First-principles data

Q: What does LAK + Boltzmann transport with a constant mean free path give for LiIrIn2 in Fm-3m, cubic (at the r2SCAN equilibrium geometry) (remark: not checked against measurements)?
A: The relative resistivity change in a transverse magnetic field (orbital effect, averaged over three axes, B times mean free path of 100 T nm) is 0.36 %, the relative resistivity change in a transverse magnetic field (orbital effect, averaged over three axes, B times mean free path of 1000 T nm) is 15 %, the longitudinal orbital magnetoresistance Δρ/ρ at Bℓ = 100 T nm, averaged over three axes is 0.30 % and the longitudinal orbital magnetoresistance Δρ/ρ at Bℓ = 1000 T nm, averaged over three axes is 11 %.

Task: estimate the a collision-limit estimate on ωB97M(2)//PBE0-D3(BJ) result for the gas-phase reaction TiCl3(OtBu) → TiCl3 + OtBu (remark: not checked against measurements).
Answer: upper-bound log10 k(p→∞) at 200 °C, with k in s⁻¹ -27.8, upper-bound log10 k(p→∞) at 300 °C, with k in s⁻¹ -19.6 and upper-bound log10 k(p→∞) at 400 °C, with k in s⁻¹ -13.9

Q: What does ωB97M-V//PBE0-D3(BJ) give for the gas-phase reaction AlMe2(NEt2) → AlMe2(NHEt) + C2H4 (remark: not checked against measurements)?
A: The ΔH‡ (298 K), one step is 289.4 kJ/mol, the ΔG^‡ for one step at 298 K, 1 bar is 288 kJ/mol, the ΔG^‡ for one step at 500 K, 1 bar is 287 kJ/mol and the ΔG^‡ for one step at 700 K, 1 bar is 286 kJ/mol.

Task: estimate the DFT-HSE06 result for an O vacancy next to an O vacancy in HZO in Pc, monoclinic (polar orthorhombic phase, Hf and Zr in alternate (001) planes, charge +1, spin 1/2, on the O site with 1 Hf and 2 Zr at a mean 2.11 Å and the O site with 2 Hf and 2 Zr at a mean 2.19 Å, about C1 symmetry, nucleus: O with 2 Zr at 2.11 to 2.24 Å and 2 Hf at 2.20 to 2.24 Å, 4.54 Å from the atom with the most spin).
Answer: site-projected net spin of p character (PAW sphere) 0.015 electrons

Q: What does PBE0-D3(BJ) give for the gas-phase reaction HfCl4(NCMe) → HfCl4 + MeCN (NCMe: acetonitrile) (remark: not checked against measurements)?
A: The BDE at 298 K is 66.7 kJ/mol and the ΔrS(298 K, 1 bar) is 135 J/(mol K).

Task: estimate the DFT-PBEsol result for SrTiO3 perovskite ((001) film clamped to the lattice of BaSnO3, space group Ima2) (remark: not checked against measurements).
Answer: lowest non-acoustic phonon frequency at the gamma point (20-atom cell, LO-TO splitting omitted) 58 1/cm and maximum optical phonon frequency at Γ (20-atom cell, LO–TO splitting neglected) 795 1/cm

Q: What does LC-ωPBE-D3(BJ)/SMD//B3LYP-D4 with no outer waters give for the aqueous conversion of [LaF(H2O)8]²⁺ (capped square antiprismatic, singlet) to [LaF(H2O)6]²⁺ (capped trigonal prismatic, singlet) (balanced with H2O(l)) (remark: not checked against measurements)?
A: The ΔG°(25 °C) is -16.0 kJ/mol.

Task: estimate the DFT-HSE06 result for C on Si's site next to N on O's site in alpha-quartz SiO2 in P3221 (charge 0, spin 1/2, about C1 symmetry, nucleus: O with 1 C at 1.39 Å and 1 Si at 1.64 Å, 2.26 Å from the atom with the most spin).
Answer: isotropic hyperfine interaction with the oxygen-17 nucleus -31.0 MHz, ¹⁷O dipolar hyperfine coupling T (A∥ = a_iso + 2T) -9.83 MHz, quadrupolar coupling constant χ of oxygen-17 -10.3 MHz, electric field gradient asymmetry parameter 0.17, net unpaired spin inside the atomic Voronoi polyhedron 0.052 electrons and integrated s spin density inside the atomic PAW sphere 0.004 electrons

Task: estimate the B3LYP-D4/C-PCM result for the third transition state of H3PO4 attack on the silicon nitride model cluster Si(NH2)2(OH)-N(SiH3)2 in aqueous solution (Si–N cleavage pathway) (3 further explicit waters, etchant at 1 mol/L, associative path; at this point: Si-N breaks).
Answer: Si(central)–N(leaving) bond length 2.485 Å and imag. freq. (abs. value) 131 1/cm

Q: What does r²SCAN+rVV10 give for one HCl molecule in hydrogenated amorphous carbon (a-C:H) with 36% H (modelled as C96H54) (at one cell's lowest site, centred 2.35 Å from the nearest atom of the undisturbed glass, closest contact H to H 2.25 Å, at rest) (remark: the glass is a bond-switching model; for the intact gas, which may also react with the glass)?
A: The sum of the net Bader charges of the molecule's atoms is -0.05 e, the intramolecular bond distance is 1.317 Å, the largest single-atom displacement of the glass network is 0.23 Å and the distortion energy of the glass matrix is 0.05 eV.

Task: estimate the LAK result for TiN(001)/a-Al2O3/TiN(001) stack with 5.2 excess O nm⁻² and an interstitial N (interface #1, 1.0 Å from the electrode's outermost atomic layer, 8.6×10¹³/cm²) (remark: one site in one model; includes another atom's leaving its site).
Answer: ΔN_Bader of the electrode due to the defect (positive for electrons gained) -1.36 and Bader charge of the N atom -1.01 e

Task: estimate the r²SCAN ΔSCF result for a C substitutional on N next to a Ge substitutional on Si in beta-silicon nitride (charge -1, on the N site with 3 Si at 1.73 to 1.74 Å, atom: Ge with 1 C at 1.80 Å and 3 N at 1.85 Å, part of the defect) (remark: such values missed their lab check).
Answer: Ge 2p core-level binding energy shift relative to substitutional Ge on the Si site in charge state 0 -1.43 eV, initial-state contribution to the Ge 2p core-level shift relative to substitutional Ge on the Si site in charge state 0 -1.30 eV and final-state contribution to the Ge 2p core-level shift relative to Ge on the Si site in charge state 0 -0.13 eV

Q: What does DFT-r2SCAN give for an In atom (bonded to 5 O; 3.94 Å from the defect) at interstitial H (charge -1; as H on metal; nearest metals In at 1.8 Å, In at 2.8 Å, Ga at 3.0 Å, Zn at 3.2 Å and In at 3.3 Å) in low-density amorphous structure of InGaZnO4 at 5.24 grams per cubic centimetre (remark: not checked against measurements; a learned potential made the glass; usually not the lowest form at this charge; includes a lasting rearrangement of the glass; without the cell's charged background, about 0.2 eV higher per unit of positive charge; with the core hole its sign may differ)?
A: The initial-state In 1s core-level binding energy shift relative to the In average in the defect-free film is -0.46 eV and the initial-state indium 1s core-electron binding energy minus that of the same atom without the defect is -0.04 eV.

Task: estimate the ωB97M-V//ωB97X-D3(BJ) result for gaseous MoCp(CO)(NO) (name: carbonyl(cyclopentadienyl)(nitrosyl)molybdenum) (remark: not checked against measurements; the double hybrid and the other functionals disagree).
Answer: first vertical ionization energy 7.19 eV and adiabatic IP 6.91 eV

Task: estimate the r²SCAN on HSE06 geometries result for an O vacancy next to an O vacancy in hafnium silicate in I4_1/amd, tetragonal (charge -3, spin 1/2, about C1 symmetry, nucleus: Hf with 6 O at 2.19 to 2.68 Å and 1 Hf at 3.06 Å, with the most spin).
Answer: net unpaired spin inside the atomic Voronoi polyhedron 0.421 electrons

Task: estimate the r²SCAN-D4/SMD//B3LYP-D4 result for Si-O bond breaking by the HF/H3O⁺ pair in the water-solvated Si(CH3)2(OH)-OSi(OH)3 cluster model of a low-dielectric-constant organosilicate (direct mechanism with no adduct intermediate, 3 additional explicit waters, preformed etchant complex at 1 mol/L) (remark: this method missed its lab check; the change with temperature is unreliable; a lower path may exist).
Answer: log10(k_Eyring/s⁻¹) per bond at 80 °C with 1 mol/L pre-associated etchant 0.5